Calculated properties

formula; functional; remark; result
CsCl-type YbIn(100)/β-NaN3(01-12) interface; r²SCAN+rVV10; this method failed a lab check: work of separation; work of separation 1.17 J/m²
antimonene on ZnPS3; r²SCAN+rVV10; -; "binding energy 11.8 meV/Å²; spacing 3.73 Å; interface dipole 0.0941 eV"